DFT results

Q: What does r²SCAN+D3(BJ) give for a two-dimensional structure of BiSbTe<sub>3</sub> in P2<sub>1</sub>/m, #11 (2 layers)?
A: The cleaving energy is 0.32 J/m².

Q: What does rVV10 give for a two-dimensional structure of tin zirconium oxide SnZrO<sub>3</sub> in R-3, #148 (1 layer)?
A: The cleaving energy is 0.31 J/m².

Task: estimate the HSE06+D3 result for a two-dimensional structure of indium bismuth sulfide InBiS in C2/m, #12 (2 layers).
Answer: cleaving energy 0.25 J/m²

Q: What does rVV10 give for a sheet of InS in R-3m (4 layers)?
A: The cleaving energy is 0.33 J/m².

Task: estimate the r²SCAN+D3(BJ) result for a two-dimensional structure of PtSn<sub>2</sub>S<sub>5</sub>Se in Cm, #8 (2 layers).
Answer: cleaving energy 0.34 J/m²

Task: estimate the HSE06+D3 result for a two-dimensional structure of Sn<sub>3</sub>HfS<sub>5</sub>Se<sub>3</sub> in Pm, #6 (2 layers).
Answer: cleaving energy 0.21 J/m²

Q: What does r²SCAN+D3(BJ) give for a two-dimensional structure of PoBiBr in P3m1, #156 (1 layer)?
A: The cleaving energy is 0.33 J/m².

Task: estimate the rVV10 result for a sheet of PtTe2 in C2/m (2 layers).
Answer: cleaving energy 0.52 J/m²

Task: estimate the LDA result for a two-dimensional structure of tin platinum selenide Sn<sub>2</sub>PtSe<sub>6</sub> in R-3, #148 (2 layers).
Answer: cleaving energy 0.22 J/m²

Q: What does r²SCAN+rVV10 give for a sheet of NiI3 in R-3 (2 layers)?
A: The cleaving energy is 0.25 J/m².

Task: estimate the rVV10 result for a two-dimensional structure of hafnium titanium tin sulfide Hf<sub>2</sub>Ti<sub>2</sub>SnS<sub>10</sub> in C2/m, #12 (1 layer).
Answer: cleaving energy 0.38 J/m²

Q: What does SevenNet-0+D3(BJ) (machine-learned potential) give for a sheet of BiSe2 in C2/m (3 layers)?
A: The cleaving energy is 0.64 J/m².

Task: estimate the r²SCAN+rVV10 result for a two-dimensional structure of KC<sub>2</sub>N<sub>5</sub>H<sub>4</sub>O<sub>6</sub> in P1, #1 (2 layers).
Answer: cleaving energy 0.60 J/m²

Task: estimate the r²SCAN+rVV10 result for a sheet of InSbGeTe4 in R3m (2 layers).
Answer: cleaving energy 0.35 J/m²

Task: estimate the r²SCAN+D3(BJ) result for a two-dimensional structure of Sn<sub>3</sub>VSSe<sub>7</sub> in Pm, #6 (2 layers).
Answer: cleaving energy 0.33 J/m²

Task: estimate the HSE06+D3 result for a two-dimensional crystal of monoclinic Sb2SSeTe in No. 8 (1 monolayer).
Answer: cleaving energy 0.24 J/m²

Q: What does LDA give for a sheet of ScBiSb2Se6 in Cm (1 layer)?
A: The cleaving energy is 0.25 J/m².

Task: estimate the rVV10 result for a two-dimensional structure of ordered GaTe<sub>0.5</sub>S<sub>0.5</sub> in C2/m, #12 (1 layer).
Answer: cleaving energy 0.29 J/m²

Task: estimate the r²SCAN+rVV10 result for a sheet of CoCl3 in P-31m (1 layer).
Answer: cleaving energy 0.21 J/m²

Task: estimate the r²SCAN+rVV10 result for a sheet of Ag2CrBr6 in R-3 (2 layers).
Answer: cleaving energy 0.24 J/m²

Q: What does rVV10 give for a two-dimensional structure of zirconium titanium tin selenide ZrTi<sub>2</sub>SnSe<sub>8</sub> in C2/m, #12 (2 layers)?
A: The cleaving energy is 0.42 J/m².

Q: What does rVV10 give for a two-dimensional structure of SrH<sub>2</sub>S<sub>2</sub> in P-3m1, #164 (2 layers)?
A: The cleaving energy is 0.28 J/m².

Q: What does HSE06+D3 give for a sheet of CaCdI4 in C2/m (1 layer)?
A: The cleaving energy is 0.12 J/m².

Q: What does r²SCAN+D3(BJ) give for a two-dimensional structure of ScOBr in Pmmn, #59 (1 layer)?
A: The cleaving energy is 0.23 J/m².

Q: What does rVV10 give for a two-dimensional structure of WNbS<sub>2</sub>Te<sub>2</sub> in Cm, #8 (1 layer)?
A: The cleaving energy is 0.48 J/m².

Q: What does r²SCAN+D3(BJ) give for a two-dimensional structure of bulk Janus 2H-MoSSe (1 layer)?
A: The cleaving energy is 0.46 J/m².

Q: What does r²SCAN+D3(BJ) give for a sheet of Mo2SSe2Te in Cm (2 layers)?
A: The cleaving energy is 0.47 J/m².

Q: What does rVV10 give for a two-dimensional structure of RhPCl<sub>2</sub> in P3m1, #156 (3 layers)?
A: The cleaving energy is 0.40 J/m².

Task: estimate the r²SCAN+D3(BJ) result for a sheet of Pt4S3Se3Te2 in Cm (1 layer).
Answer: cleaving energy 0.49 J/m²

Task: estimate the LDA result for a two-dimensional structure of CoTeI in C2/m, #12 (2 layers).
Answer: cleaving energy 0.21 J/m²

Q: What does rVV10 give for a two-dimensional structure of ZnSnSSe in P3m1, #156 (1 layer)?
A: The cleaving energy is 0.34 J/m².

Q: What does r²SCAN+D3(BJ) give for a sheet of Zr2SSeTe2 in Pm (2 layers)?
A: The cleaving energy is 0.36 J/m².